Simulation summary

ωB97M-V//ωB97X-D3(BJ) run on gaseous Ni(iPr-amd), name: (N,N'-diisopropylacetamidinato)nickel (remark: spin-contaminated; lacks the spin-orbit correction) finished: Ni 3d share of the extra electron's orbital in the rearranged anion = 91 %, Ni 4s share of the extra electron's orbital in the rearranged anion = 5 %, root-mean-square radius of the extra electron's orbital in the rearranged anion = 0.9 Å